## Sc2NiAs, (010) film, about 9 Å thick (on the ordered crystal's own axes), with Pt for the outermost Ni
DFT (r2SCAN) results
work function Φ: 4.08 eV

## tetragonal Pt3Ni2Au (110) (space group P4/mmm, #123), 3.9 Å slab
DFT-PBEsol results
total magnetic moment per atom: 0.48 μB per atom

## trigonal CsNaPH (11-20) (space group P3m1, #156), 5.1 Å slab
rMS-RPBEl results
remark: doubtful: it includes the strain energy of another functional's geometry
γ_surf: 0.21 J/m^2

## orthorhombic WMoGe2Si2 (space group Amm2, #38), W-site Zr (Zr_{W}), substituted fraction x = 1/6
SCAN+rVV10 results
remark: doubtful: it includes the strain energy of another functional's geometry
substitution energy E_sub: -0.26 eV

## tetragonal AuAgIn4 (space group P4/mmm, #123), neutral Ag vacancy defect (Vac_{Ag}), 24-atom simulation cell
hybrid DFT (HSE06) results
electronic DOS in a window of about ±0.4 eV centered on the Fermi energy: 0.324 states/eV per atom

## rhombohedral Cu5Al2 (10-11) (space group R-3m, #166), 11.5 Å slab
MACE-MPA-0 (machine-learned potential) results
remark: doubtful: the cells may differ in a second way, such as a distortion that only some of them made, so their differences needn't come from the stated change
γ_surf: 1.06 J/m^2

## Y2ScAlO6 (space group P21/c), (010) surface, 5.5 Å film
HSE12 results
electron affinity (EA): 2.01 eV

## orthorhombic Sn2ZnO3 (space group Pmn21, #31)
HSE06+D3(BJ) results
theoretical minimum direct band gap: 1.863 eV
orientationally averaged effective hole mass (harmonic average): 0.470 mₑ

## trigonal ZrMo2SiC4 (space group P3m1, #156)
PET-OMat-S (machine-learned potential) results
frequency of the lowest Γ-point optical mode (negative values denote imaginary frequencies): 87.46 1/cm

## monoclinic lanthanum indate (010) (space group P21/m, #11), 4.1 Å slab
DFT-PBEsol results
electron affinity (EA): 2.79 eV

## tetragonal WFe2Al (space group P4/mmm, #123)
SevenNet-0 (machine-learned potential) results
enthalpy of formation: -0.21 eV atom⁻¹

## monoclinic MgAuBiTe3 (space group P21/m, #11)
DFT (r2SCAN) results
B0: 30 GPa

## cubic rhodium trifluoride (space group Fd-3m, #227), neutral F vacancy defect (Vac_{F}), 32-atom simulation cell
DFT-PBEsol results
remark: doubtful
theoretical electronic gap between occupied and empty levels: 0.000 eV

## orthorhombic La3Cu2Sn2 (space group Immm, #71)
MACE-MPA-0 (machine-learned potential) results
mean atomic volume: 27.8 A^3/atom

## monoclinic CsCuTiSe3 (space group P21/m, #11)
DFT-PBEsol results
mean atomic volume: 24.9 A^3/atom

## monoclinic PoSbI (space group C2/m, #12), Sb-site Si (Si_{Sb}), substituted fraction x = 1/12
r²SCAN+D3(BJ)+SOC results
remark: doubtful: it includes the strain energy of another functional's geometry
substitution energy E_sub: 1.18 eV

## ZnBi2F12, neutral Bi vacancy in a sheet, 30-atom cell
DFT-PBEsol results
remark: doubtful
ionization potential (IP): 9.66 eV

## tetragonal DyAgTe2 (space group P-421m, #113)
HISS results
maximum atom-resolved spin moment: 5.015 Bohr magnetons

## alpha-spodumene (LiAlSi2O6)
hybrid DFT (HSE06) results
enthalpy of formation: -2.90 eV atom⁻¹
lab value: formation enthalpy = -730.1 kcal/mol (α spodumene, 298 K)

## rhombohedral FrRhF6 (11-20) (space group R-3, #148), 8.0 Å slab
DFT (r2SCAN) results
maximum atom-resolved spin moment: 1.119 Bohr magnetons

## rhombohedral MgNi2SbO6 (space group R3, #146), Ni-site Cd (Cd_{Ni}) (site 2 of 2), substituted fraction x = 1/8
hybrid DFT (HSE06) results
remark: doubtful: it includes the strain energy of another functional's geometry
substitution energy E_sub: 0.37 eV

## monoclinic Sc4InAl2N7 (space group Cm, #8), neutral In antisite on the Al site (In_{Al}) (site 2 of 2), 42-atom cell, chemical potentials of the pure elements
DFT (r2SCAN) results
defect formation enthalpy ΔHf: 3.02 eV

## tetragonal ScAsTe (100) (space group P4/nmm, #129), 7.8 Å slab
DFT (r2SCAN) results
⟨dNN⟩: 2.732 Å
geometric slab thickness excluding atomic radii: 7.219 Å
shortest interatomic distance d_min: 2.560 Å

## tetragonal La2Pt2In (space group P4/mbm, #127)
DFT (r2SCAN) results
electronic DOS in a window of about ±0.4 eV centered on the Fermi energy: 0.598 states/eV per atom